Calculations on the etch step (*O)2(*SiF)SiF + HF(g) → (*O)(*SiF)SiF2 + *OH (HF breaking the Si-O back bond; O inserted in two of its back bonds) on Si(100)-(2×1), with one F on each dimer atom (1.18 nm² cell) with r2SCAN+rVV10 yield a change in the cell's outward dipole (with the products adsorbed, from the surface before the step) of 0.20 e Å.
With r2SCAN+rVV10, we obtain for the etch step (*N)2(*NH)Si(CH3) + HF(g) + H2O(g) → (*N)2(*NH)SiF + CH4(g) + H2O(g) (HF replacing CH3, with H2O as the proton's relay) on β-Si3N4(0001) with 6.0 NH2 and 6.0 NH per nm² (1.50 nm² cell) a change in the cell's outward dipole (after the step, with any gaseous product gone, from the surface before the step) of -0.17 e Å.
Calculations on the etch step (*O)3Zr(OH) + HCl(g) → (*O)3ZrCl + H2O(g) (HCl replacing OH; Zr in place of the reacting Si atom) on OH-terminated SiO2(101) (α-cristobalite, single silanols, 4.9 OH nm⁻²) (simulation box with 1.63 nm² in-plane area) with r2SCAN+rVV10 yield a change in the cell's outward dipole (after the step, with any gaseous product gone, from the surface before the step) of -0.12 e Å.
With r2SCAN+rVV10, we obtain for the etch step (*Ge)3GeH + HF(g) + NH3(g) → (*Ge)3GeF + H2(g) + NH3(g) (HF replacing H, with NH3 as the proton's relay) on Ge(111):H (1 H per top Ge) (simulation box with 1.25 nm² in-plane area) a change in the cell's outward dipole (at the transition state, from the surface before the step) of 0.62 e Å, a Hirshfeld charge of the reacting Ge atom (at the transition state) of 0.16 e, a Hirshfeld charge of the reacting F atom (at the transition state) of -0.26 e, a Hirshfeld charge of the reacting N atom (at the transition state) of -0.11 e and a change in the cell's outward dipole (after the step, with any gaseous product gone, from the surface before the step) of -0.22 e Å.